Compound & Space group & System & Method & Remark & Result \\
\hline
SiI2OCH3 adsorbed on Si-terminated HfSi(210) (axes b < c < a) & - & - & rev-vdW-DF2 & - & net Bader charge on the adsorbate -0.78 e; work function change on adsorption (one adsorbate per 1.07 nm²) 0.18 eV; highest harmonic wavenumber of the adsorbate 3040 cm-1 \\
α-cristobalite SiO$_{2}$(101) slab bearing 4.9 single silanols (≡Si-OH) per square nanometer of surface & - & band of the Si-O stretch of OH bonded to Si (mixed with the motion of the slab's own bonds; the higher in wavenumber of 2 such; one mode per cell) at the reacting site after the step O-SiH2I* + H2O → O-SiH2(OH)* + HI (earlier: SiH2I2 binds at O-H and loses I as HI), cell area 1.6 nm² & DFT-PBEsol & not checked against measurements; the product may have lower forms & infrared intensity (per cell, field normal to the surface) 63 km/mol \\
NH$_{2}$/NH-terminated amorphous Si$_{3}$N$_{4}$ (4.3 NH$_{2}$/nm², 4.3 NH/nm²) & - & reaction [CHO2]* + Ru(EtCp)2 → EtCp* + [CHO2]Ru(EtCp) (Ru(EtCp)2 = bis(ethylcyclopentadienyl)ruthenium) at a full inhibitor layer of HCOOH (bound by HCOOH + NH2* → CHO2* + NH3; 4.3 per nm²), less one molecule per cell,, 1.16 nm² supercell & ωB97M-V//r²SCAN+rVV10 & not checked against measurements; a higher saddle may lie on the way; crowded by its periodic images; from a constrained structure, not a true saddle; its edge-sharing tetrahedra may be unusually reactive; one patch of a glass that a learned potential made; the slab has a lower form & activation barrier (from the adsorbed state) 4.46 eV \\
F-covered TiN(111) with all sites of the next N plane occupied by F & - & MoF6 adsorbed, 0.93 nm² supercell & transition-state theory on r²SCAN+rVV10 & not checked against measurements; includes a rearrangement of the surface & Arrhenius activation energy of molecular desorption (250 °C) 2.02 eV; log10 of the prefactor of molecular desorption in s⁻¹ (250 °C) 15.9; log10 of the rate constant of molecular desorption in s⁻¹ (150 °C) -8.2; log10 of the rate constant of molecular desorption in s⁻¹ (250 °C) -3.5; log10 of the rate constant of molecular desorption in s⁻¹ (350 °C) -0.4; log10 of the rate constant of molecular desorption in s⁻¹ (450 °C) 1.8 \\
SiH(NMe2)3 adsorbed on bare Ni(111) & - & undissociated, 1.20 molecules/nm² & vdW-DF2 & the same calculation in r2SCAN+rVV10 missed its lab check; at best metastable, as a reacted form is lower in r2SCAN+rVV10 & adsorption energy (negative if bound) -0.90 eV \\
Zn at the Σ5 (210)[001] symmetric tilt grain boundary in fcc Ir & - & substituting for Ir, 6.05 solute atoms per nm² & LAK + Landauer transport & the same calculation in r2SCAN missed its lab check on pure metals' clean boundaries; may not be converged & specific resistance added to the clean boundary's 0.599 fΩ m²; specific resistance 1.08 fΩ m²; mean electron reflection probability 68.6 %; Landauer conductance per area 0.6333 ×10¹⁵ S/m² \\
H$_{2}$ on an otherwise clean Cu(111) surface & - & undissociated, 1.14 molecules/nm² & r²SCAN+rVV10 & at best metastable, as a reacted form is lower in r2SCAN+rVV10 & net Bader charge on the adsorbate -0.02 e; work function change on adsorption -0.06 eV \\
InGaZnO$_{4}$ (amorphous, quench rate = 3 K/ps) & - & Zn atom (bonded to 4 O at 1.94 to 2.09 Å), pristine, quenched model 4 & LAK on r²SCAN geometries & such values missed their lab check; a learned potential made the glass & quadrupole coupling C_Q of ⁶⁷Zn 31.6 MHz \\
Ge(100)-(2×1), with one OH and one H on each dimer, and every OH on the same side of the row & - & band of the O-H stretch of OH bonded to Ge (4 modes per cell), 1.3 nm² cell & DFT-PBEsol & - & harmonic wavenumber (intensity-weighted mean) 3652 cm-1 \\
TiSi$_{2}$ & Fddd, orthorhombic & freestanding 1.85 nm (010) film, [10$\bar{1}$] transport at 300 K, thickness of 27 atomic layers, both outermost layers Si, each 0.72 Å from the subsurface Ti layer as cut, lattice parameters ordered a < b < c & PBEsol on rescaled r²SCAN geometries & not checked against measurements & ballistic conductance per width (Fermi level shifted by -0.2 eV) 10.9 G₀/nm; ballistic conductance per width (Fermi level shifted by -0.1 eV) 10.9 G₀/nm; ballistic conductance per width (Fermi level shifted by +0.1 eV) 9.78 G₀/nm; ballistic conductance per width (Fermi level shifted by +0.2 eV) 9.46 G₀/nm \\
a-GaZnO (Ga:Zn = 5:1) & - & O atom (bonded to 2 Ga and 1 Zn; 2.64 Å from the defect) at interstitial H (charge -1; as H on metal; nearest metals Ga at 1.6 Å, Ga at 2.4 Å, Ga at 2.9 Å, Ga at 3.0 Å and Zn at 3.1 Å) & LAK on r²SCAN geometries & such values missed their lab check; a learned potential made the glass; usually not the lowest form at this charge & quadrupole coupling C_Q of ¹⁷O 4.94 MHz \\
gas-phase dissociation TeHEt → TeH + C2H5 & - & - & CCSD(T)//ωB97X-D3(BJ) & not checked against measurements & bond dissociation energy at 0 K 2.12 eV \\